Computed values

low-density amorphous InGaZnO4 (5.24 g/cm³), O atom (bonded to 1 In, 1 Ga and 2 Zn; 3.01 Å from the defect) at interstitial H (charge -1; as H on metal; nearest metals In at 1.9 Å, In at 2.1 Å, Ga at 3.1 Å, Ga at 3.1 Å and Zn at 3.4 Å)
functional: LAK on r2SCAN geometries
remark: such values missed their lab check; a learned potential made the glass; usually not the lowest form at this charge
nuclear quadrupole coupling constant C_Q of ¹⁷O: 1.89 MHz